Simulation summary

* BN (boron nitride), nanosheet, -2.4% uniaxial strain along a shortest lattice vector: GGA-PBEsol (remark: doubtful: it includes the strain energy of another functional's geometry) strain-induced change in total energy 10.45 meV/atom
* ThSbTe in P4/nmm, +2% biaxial strain in the (100) plane: SevenNet-0 (machine-learned potential) strain-induced change in total energy 4.691 meV/atom, direction-averaged in-plane stress σ_ip (positive for tension) 1.300 GPa
* InGaSSe in P-6m2, +0.75% biaxial strain in the (0001) plane: PBE+D3(BJ) strain-induced change in total energy 0.834 meV/atom, direction-averaged in-plane stress σ_ip (positive for tension) 0.694 GPa
* CPb3 in P-4m2, +2% biaxial strain in the (001) plane: GGA-PBEsol (remark: doubtful) strain-induced change in total energy 4.105 meV/atom